Computed values

Within HSE06-D3(BJ)//r2SCAN+rVV10, the reaction Ge-H* + SiH2Cl2 → Ge-SiH2Cl* + HCl on Ge(100) (2×1) reconstructed surface with every dimer atom capped by one H (1.28 nm² of surface per supercell) (remark: not checked against measurements) is found to have an energy change of reaction from isolated reactants to adsorbed products of 0.06 eV, a reaction energy including product desorption, relative to the separated reactants of 0.31 eV and an E<sub>des</sub> of the gaseous product of 0.26 eV.
Within optB88-vdW//rev-vdW-DF2, the surface dissociation step RhCl<sub>2</sub>* + * → RhCl* + Cl* on Al/Rh-terminated RhAl(110) (remark: this method puts whole depositions too far uphill) is found to have a ΔE of reaction with adsorbates at infinite separation of 0.20 eV.
COOH* → CO* + OH* on Si-terminated tetragonal WSi<sub>2</sub>(112) was studied in RPBE//rev-vdW-DF2 (remark: not checked against measurements), where its ΔE of reaction with adsorbates at infinite separation equals -0.92 eV.
Cu(CH<sub>3</sub>N(CH<sub>3</sub>)CH<sub>2</sub>CH(CH<sub>2</sub>)O)* → Cu* + CH<sub>3</sub>N(CH<sub>3</sub>)CH<sub>2</sub>CH(CH<sub>2</sub>)O* on θ-CuAl<sub>2</sub>(001) (Al termination) was studied in RPBE//rev-vdW-DF2 (remark: this method puts whole depositions too far uphill; the surface itself rearranges), where its ΔE of reaction with adsorbates at infinite separation equals -0.01 eV.
Within optB88-vdW//rev-vdW-DF2, the reaction SiH2F2* → SiHF2* + H* on Si-terminated IrSi(011) (axes b < a < c) (remark: not checked against measurements) is found to have a ΔE of reaction with adsorbates at infinite separation of -1.35 eV.
The reaction [C2H5S]* + MoCl5 → Cl* + [C2H5S]MoCl4 at a full inhibitor layer of ethanethiol (bound by EtSH + OH* → C2H5S* + H2O; 4.5 per nm²) on amorphous Al<sub>2</sub>O<sub>3</sub> with 7.2 OH/nm² (1.11 nm² of surface per supercell) was studied in HSE06-D3(BJ)//r2SCAN+rVV10 (remark: not checked against measurements; one patch of a glass that a learned potential made; the slab has a lower form), where its energy change of reaction from isolated reactants to adsorbed products equals -1.29 eV and its reaction energy including product desorption, relative to the separated reactants equals -0.77 eV.
The reaction Ru(EtCp)2 → C14H17Ru* + H* (by C-H scission, on the surface's metal atoms; Ru(EtCp)2 = bis(ethylcyclopentadienyl)ruthenium) at a full inhibitor layer of acetic acid (bound by AcOH → C2H3O2* + ½ H2; 5.6 per nm²), less one molecule per cell, on bare TiN(100) surface (1.78 nm² of surface per supercell) was studied in rev-vdW-DF2//r2SCAN+rVV10 (remark: not checked against measurements; its electronic state is in doubt; other bonds change too), where its energy change of reaction from isolated reactants to adsorbed products equals 0.71 eV.
the reaction Ir(C2H4)F5* → IrF5* + C2H4* on Ir(111) was studied in rev-vdW-DF2 (remark: this method puts whole depositions too far uphill), where its ΔE of reaction with adsorbates at infinite separation equals -0.27 eV.
the reaction Ta((CH3)3CN)(N(CH3)2)2* → Ta(N(CH3)2)2* + (CH3)3CN* on Al-terminated Al3Ta(110) was studied in r2SCAN+rVV10//rev-vdW-DF2 (remark: this method puts whole depositions too far uphill), where its ΔE of reaction with adsorbates at infinite separation equals 0.44 eV.
conversion of surface-bound cyclo[C(CH<sub>2</sub>CH<sub>2</sub>)CH(O)CHCHCHCH] to cyclo[C(CHCH<sub>2</sub>)CH(O)CHCHCHCH] by O adatoms, with OH* as co-product, on Ru(10-15) was studied in RPBE//rev-vdW-DF2 (remark: not checked against measurements), where its ΔE of reaction with adsorbates at infinite separation equals -0.38 eV.
The reaction Si-O + H2 → Si-H + H-O of one molecule with one Si-O bond in a-HfSiO<sub>4</sub> (lowest identified by screening such bonds) was studied in r2SCAN+rVV10 (remark: this method missed its lab check on reaction energies; a learned potential made the glass; the search is unsure in glasses with a metal; the attacked bond doesn't fully break), where its net reaction energy E<sub>rxn</sub> (reference: molecule in vacuum and empty glass matrix, negative values favorable) equals 0.20 eV.
Within r2SCAN+rVV10, the reaction O-H* + HfCp2Me2 → O-Hf(C5H5)2Me* + CH4 (HfCp2Me2 = bis(cyclopentadienyl)dimethylhafnium) at a full inhibitor layer of butylphosphonic acid (bound by BuPO3H2 + OH* → PC4H10O3* + H2O; 3.4 per nm²), less one molecule per cell, on amorphous SiO<sub>2</sub> with 4.1 OH/nm² (1.45 nm² of surface per supercell) (remark: not checked against measurements; a spectator ligand has slipped on or left its metal; one patch of a glass that a learned potential made; the slab has a lower form) is found to have an energy change of reaction from isolated reactants to adsorbed products of -0.86 eV and a reaction energy including product desorption, relative to the separated reactants of -1.14 eV.
Within rev-vdW-DF2//r2SCAN+rVV10, the reaction Hf(MeCp)2Me(OMe) → Hf(MeCp)2(OMe)* + Me* (Hf(MeCp)2Me(OMe) = methoxo(methyl)bis(methylcyclopentadienyl)hafnium) at a full inhibitor layer of acetylacetone (enol) (bound by Hacac → C5H7O2* + ½ H2; 2.7 per nm²), less one molecule per cell, on bare (111) face of copper (1.48 nm² of surface per supercell) (remark: not checked against measurements; the inhibitors move aside, over an unknown barrier) is found to have an energy change of reaction from isolated reactants to adsorbed products of -0.17 eV.
Within r2SCAN+rVV10//rev-vdW-DF2, CH<sub>3</sub>OH(ads) → CH<sub>3</sub>(ads) + OH(ads) on C49-TiSi<sub>2</sub>(021) (Si termination, a < c < b) (remark: not checked against measurements) is found to have a ΔE of reaction with adsorbates at infinite separation of -2.52 eV.
Within rev-vdW-DF2, *CH<sub>3</sub>CH → *CH<sub>3</sub>C + *H on NiSi<sub>2</sub>(111) (Si-terminated) (remark: not checked against measurements) is found to have a ΔE of reaction with adsorbates at infinite separation of 0.56 eV.
Within rev-vdW-DF2, the reaction Mo(N(CH3)2)2N* → Mo(N(CH3)2)N* + N(CH3)2* on Mo/N-terminated β-Mo2N(001) (remark: this method puts whole depositions too far uphill) is found to have a ΔE of reaction with adsorbates at infinite separation of 0.68 eV.